crystal, case, method, remark, energy relative to the polar Pca21 phase [meV per formula unit]
"antipolar orthorhombic (Pbca) HfO2 with Zr on 75% of the cation sites, with the dopants filling adjacent cation planes in turn, normal to the polar phase's c axis", "stress-free, Zr24Hf8O64 cell", r2SCAN+rVV10, not checked against measurements, -15.3
antipolar orthorhombic (Pbca) HfO2 with Al on 6.25% of the cation sites and Ta on 6.25% of the cation sites, "stress-free, one quasi-random Hf28Al2Ta2O64 cell", r2SCAN+rVV10, not checked against measurements, -0.4
"ZrO2 in the monoclinic P21/c structure, Al content 6.25% of cation sites, oxygen-vacancy content 1.56% compensating and 3.12% uncompensated, per oxygen site", "zero stress, one Zr30Al2O61 special quasirandom structure (SQS)", r2SCAN+rVV10, not checked against measurements, 5.5
orthorhombic Pbca (antipolar) ZrO2 doped with Ge at a 3.12% cation-site fraction and made O-deficient by uncompensated vacancies on 3.12% of O sites, "zero stress, one Zr31GeO62 special quasirandom structure (SQS)", DFT-PBEsol, not checked against measurements, -0.2
"tetragonal (P42/nmc) ZrO2 with Ce on 12.5% of the cation sites, with the dopants filling adjacent cation planes in turn, normal to the polar phase's b axis", "stress-free, Zr28Ce4O64 cell", DFT-PBEsol, the same calculation in r2SCAN+rVV10 missed its lab check, 3.0
"monoclinic (P21/c) HfO2 with Al on 12.5% of the cation sites, Ge on 6.25% of the cation sites and compensating vacancies on 3.12% of the O sites", "stress-free, one quasi-random Hf26Al4Ge2O62 cell", DFT-PBEsol, not checked against measurements; the polar phase is strongly distorted, -76.1
12.5 cat.% Y + 6.25 cat.% Ge co-doped tetragonal HfO2 (P42/nmc) with compensating O vacancies on 3.12% of O sites, "zero stress, one Hf26Y4Ge2O62 special quasirandom structure (SQS)", DFT (r2SCAN), "the same calculation in r2SCAN+rVV10 missed its lab check; the tetragonal cell is distorted, and is tetragonal only on average", -29.0
monoclinic (P21/c) HfO2 with C on 3.12% of the cation sites, "stress-free, one quasi-random Hf31CO64 cell", r2SCAN+rVV10, not checked against measurements, -45.9
"antipolar orthorhombic ZrO2 (space group Pbca) in which gadolinium and germanium substitute for 12.5% and 6.25% of the cations, respectively, and 3.12% of the oxygen sites are left empty to compensate", "zero stress, one Zr26Gd4Ge2O62 special quasirandom structure (SQS)", DFT (r2SCAN), not checked against measurements; the polar phase is strongly distorted, 8.1
"monoclinic HfO2, space group P21/c, with Si substituted on 6.25% of the cation sublattice", "zero stress, one Hf30Si2O64 special quasirandom structure (SQS)", HSE06 on r2SCAN+rVV10 geometries, not checked against measurements, -67.7
tetragonal (P42/nmc) ZrO2 with Y on 12.5% of the cation sites and compensating vacancies on 3.12% of the O sites, "stress-free, one quasi-random Zr28Y4O62 cell", DFT (LDA), the same calculation in r2SCAN+rVV10 missed its lab check; a more distorted form of the stress-free polar phase is lower, -73.5
"tetragonal (P42/nmc) ZrO2 with La on 6.25% of the cation sites, compensating vacancies on 1.56% of the O sites and uncompensated vacancies on 1.56% of the O sites", "stress-free, one quasi-random Zr30La2O62 cell", DFT (LDA), the same calculation in r2SCAN+rVV10 missed its lab check, -21.0
"antipolar orthorhombic Hf0.5Zr0.5O2 (space group Pbca) in which yttrium and germanium substitute for 6.25% and 3.12% of the cations, respectively, and 1.56% of the oxygen sites are left empty to compensate", "zero stress, one Zr15Hf14Y2GeO63 special quasirandom structure (SQS)", DFT-PBEsol, not checked against measurements, -7.9
centrosymmetric orthorhombic (Pbcn) HfO2 with Bi dopants on 12.5% of the metal sites and dopant-compensating vacancies on 3.12% of the O sites, "zero stress, one Hf28Bi4O62 special quasirandom structure (SQS)", DFT-PBEsol, not checked against measurements, 34.8
"gadolinium and titanium co-doped monoclinic HfO2 (P21/c) on 6.25% and 3.12% of cation sites respectively, with 1.56% of O sites vacant for charge compensation", "zero stress, one Hf29Gd2TiO63 special quasirandom structure (SQS)", DFT (LDA), not checked against measurements, -41.7
"(La, Ta):Hf0.5Zr0.5O2, antipolar orthorhombic Pbca, La/(all cations) = 12.5%, Ta/(all cations) = 12.5%", "zero stress, one Hf12Zr12La4Ta4O64 special quasirandom structure (SQS)", r2SCAN+rVV10, not checked against measurements; the polar phase is strongly distorted, -4.7
"monoclinic Hf0.5Zr0.5O2, space group P21/c, with C substituted on 12.5% of the cation sublattice", "zero stress, one Hf14Zr14C4O64 special quasirandom structure (SQS)", DFT (r2SCAN), not checked against measurements, -44.3
"zirconium-doped tetragonal-phase HfO2 (P42/nmc), doping level 25% of cation sites", "zero stress, one Hf24Zr8O64 special quasirandom structure (SQS)", HSE06 on r2SCAN+rVV10 geometries, the same calculation in r2SCAN+rVV10 missed its lab check, 65.6
"antipolar orthorhombic (Pbca) Hf0.5Zr0.5O2 with Al on 6.25% of cation sites, compensating vacancies on 1.56% and uncompensated vacancies on 3.12% of O sites", "zero stress, one Hf15Zr15Al2O61 special quasirandom structure (SQS)", DFT-PBEsol, not checked against measurements, 1.7
12.5 cat.% La + 6.25 cat.% Si co-doped tetragonal ZrO2 (P42/nmc) with compensating O vacancies on 3.12% of O sites, "zero stress, one Zr26La4Si2O62 special quasirandom structure (SQS)", DFT (LDA), "the same calculation in r2SCAN+rVV10 missed its lab check; the polar phase is strongly distorted; the tetragonal cell is distorted, and is tetragonal only on average", -85.6
non-polar orthorhombic (Pbcn) HfO2 with Al on 3.12% of the cation sites and F on 1.56% of the anion sites, "stress-free, one quasi-random Hf31AlO63F cell", DFT-PBEsol, not checked against measurements, 50.0
6.25 cat.% La + 3.12 cat.% Si co-doped tetragonal ZrO2 (P42/nmc) with compensating O vacancies on 1.56% of O sites, "zero stress, one Zr29La2SiO63 special quasirandom structure (SQS)", DFT (r2SCAN), the same calculation in r2SCAN+rVV10 missed its lab check, -34.6
non-polar orthorhombic HfO2 (space group Pbcn) co-doped with 12.5 cat.% Al and 12.5 cat.% Nb, "zero stress, one Hf24Al4Nb4O64 special quasirandom structure (SQS)", DFT (LDA), not checked against measurements, 43.5
P21/c monoclinic phase of Hf0.5Zr0.5O2 with Al dopants at 6.25% of cation sites and charge-neutralizing O vacancies at 1.56% of sites, "zero stress, one Hf15Zr15Al2O63 special quasirandom structure (SQS)", r2SCAN+rVV10, not checked against measurements, -33.3
"(Sc, Ta):Hf0.5Zr0.5O2, antipolar orthorhombic Pbca, Sc/(all cations) = 3.12%, Ta/(all cations) = 3.12%", "zero stress, one Hf15Zr15ScTaO64 special quasirandom structure (SQS)", DFT (LDA), not checked against measurements, -15.9
"(Ga, Ta) co-doped monoclinic ZrO2 (P21/c) with 12.5% Ga and 12.5% Ta on the cation sites", "zero stress, one Zr24Ga4Ta4O64 special quasirandom structure (SQS)", DFT-PBEsol, not checked against measurements, -51.2
"germanium-doped tetragonal-phase ZrO2 (P42/nmc), doping level 6.25% of cation sites", "zero stress, one Zr30Ge2O64 special quasirandom structure (SQS)", DFT-PBEsol, the same calculation in r2SCAN+rVV10 missed its lab check, -15.5
P21/c monoclinic phase of Hf0.5Zr0.5O2 with Ba dopants at 6.25% of cation sites and charge-neutralizing O vacancies at 3.12% of sites, "zero stress, one Hf15Zr15Ba2O62 special quasirandom structure (SQS)", r2SCAN+rVV10, not checked against measurements, -13.0
tetragonal (P42/nmc) HfO2:Zn with Zn at a cation-site fraction of 9.38% and compensating V_O at an O-site fraction of 4.69%, "zero stress, one Hf29Zn3O61 special quasirandom structure (SQS)", DFT (LDA), "the same calculation in r2SCAN+rVV10 missed its lab check; the tetragonal cell is distorted, and is tetragonal only on average", -39.8
Ti-doped antipolar orthorhombic Pbca Hf0.5Zr0.5O2 with 25% of the cation sites occupied by Ti, "zero stress, one Hf12Zr12Ti8O64 special quasirandom structure (SQS)", r2SCAN+rVV10, not checked against measurements, -7.2
monoclinic (P21/c) HfO2 with Si on 3.12% of the cation sites and uncompensated vacancies on 3.12% of the O sites, "stress-free, one quasi-random Hf31SiO62 cell", DFT (LDA), not checked against measurements, -59.5
nonpolar orthorhombic Pbcn polymorph of Hf0.5Zr0.5O2 in which Ga occupies 6.25% of the metal positions and F occupies 3.12% of the anion positions, "zero stress, one Hf15Zr15Ga2O62F2 special quasirandom structure (SQS)", DFT (r2SCAN), not checked against measurements, 34.4